Simulation summary

When a Zn atom (neighbours O at 1.95, 1.98, 2.04 and 2.10 Å; nearest metal Zn at 2.85 Å; 3.1 Å from the defect) at an O vacancy with one H 4.7 Å away (charge 0; as H on metal; the missing O was bonded to 1 In and 2 Zn; the metals nearest to the vacant site are In at 1.6 Å, Zn at 2.2 Å, Zn at 2.4 Å, Zn at 3.1 Å and Ga at 3.4 Å) in amorphous InGaZnO_x (In/Ga/Zn molar ratio 1/1/2) is calculated with HSE06 on r2SCAN geometries (remark: not checked against measurements; a learned potential made the glass; it may ionize in a larger cell; the isotropic part lacks core polarization; this form is never the stable one in HSE06), the ⁶⁷Zn isotropic hf coupling is 5.1 MHz, the smallest-magnitude principal value of the ⁶⁷Zn hyperfine tensor is 4.9 MHz, the intermediate-magnitude principal component of the zinc-67 hyperfine interaction is 5.0 MHz and the ⁶⁷Zn hyperfine coupling Azz (largest-magnitude principal value) is 5.4 MHz. We ran rev-vdW-DF2 on one scandium atom incorporated on the silicon sublattice in the outermost plane of the silicon-terminated (021) face of ZrSi2 (axes c < a < b) and found that its height of the scandium atom over the uppermost atoms of the pristine surface is 0.54 Å, its displacement Δr of Sc from its nominal lattice site is 0.74 Å, its nearest Sc–Si separation is 2.69 Å, its nearest Sc–Zr separation is 3.01 Å, its Bader net atomic charge Q(Sc) is 0.93 e and its largest atomic displacement in the host lattice is 0.28 Å. When the gas-phase ligand exchange MoH2(EtCp)2 + SiH3N(CH3)2 → MoH(N(CH3)2)(EtCp)2 + SiH4 is calculated with ωB97X-D3(BJ), the entropy change of the reaction at 298 K and 1 bar is -56.4 J/(mol K) and the zero-point vibrational energy contribution to the heat of reaction is -3.5 kJ mol⁻¹. When an O atom (bonded to C and Si; one of 2 alike) of intact adsorbed Si(OEt)4 on pristine NiSi(010) in the Pnma setting with b as the smallest lattice parameter (surface coverage 0.44 nm⁻²) is calculated with PBEsol ΔSCF on r2SCAN+rVV10 geometries (remark: its lab check passed, but had no case like this; the thin slab distorts; the surface is metastable, as it has a lower form), the O 1s BE (vs. EF, one-point calibration to experiment) is 533.80 eV.